DFT results

Within LDA, a stack of two antiparallel HfSe2 monolayers slipping from the AbC AcB to the AbC BaC stacking sequence (sites lettered from the bottom, anions in capitals) (remark: not checked against measurements) is found to have a monolayer C11^2D of 75.6 N/m and a monolayer C12^2D of 14.1 N/m.
an antiparallel bilayer of SnSe2 sliding from AbC AcB to AbC BaC stacking (under a vertical pressure of 1 GPa, sites lettered from the bottom, anions in capitals) was studied in LDA (remark: not checked against measurements), where its monolayer C11^2D equals 67.7 N/m and its monolayer C12^2D equals 17.0 N/m.
a bilayer of MoSSe (S-Mo-Se from the bottom) on MoSSe (Se-Mo-S from the bottom) sliding from AbA BcB to AbA CaC stacking (sites lettered from the bottom, anions in capitals) was studied in LDA (remark: not checked against measurements), where its monolayer C11^2D equals 135.2 N/m and its monolayer C12^2D equals 29.4 N/m.
Within r2SCAN+rVV10, a parallel bilayer of WSi2N4 sliding from AbBcBbA BcCaCcB to AbBcBbA CaAbAaC stacking (sites lettered from the bottom, anions in capitals) (remark: not checked against measurements) is found to have a monolayer C11^2D of 601.3 N/m and a monolayer C12^2D of 168.4 N/m.
Within r2SCAN+rVV10, a parallel InSe homobilayer undergoing a sliding-induced stacking transition from AbbA BccB to AbbA CaaC (under a vertical pressure of 2 GPa, sites lettered from the bottom, anions in capitals) (remark: not checked against measurements) is found to have a monolayer C11^2D of 59.9 N/m and a monolayer C12^2D of 17.5 N/m.